Within RPBE on r2SCAN+rVV10 geometries, one V atom on free-standing monolayer 1H-MoS2 with one Mo vacancy (remark: not checked against measurements; leaving the opening costs more) is found to have an energy barrier for passing through the monolayer from its lowest-energy site of 5.83 eV.